Calculated properties

Compound	Symmetry	Method	Result
C10H14F3NO3S	P21, #4	r2SCAN+rVV10	effective electron mass in the b direction 21 m₀
C18H28F6O6Zn	P-1, #2	r2SCAN+rVV10	conduction-band effective mass 13° off the bc-plane normal 16 m₀; effective electron mass at 12° to the [01−1] direction 37 m₀
BaSrZnS3	Pnma	r2SCAN+rVV10	effective electron mass in the b direction 0.28 m₀; electron effective mass along [100] 0.57 m₀; me* along c 0.93 m₀
Ba2(CN2)Br2	C2/m, #12	r2SCAN+rVV10	effective electron mass in the b direction 0.45 m₀; me* (25° from c*) 0.53 m₀; effective electron mass at 10° to the [10−1] direction 0.71 m₀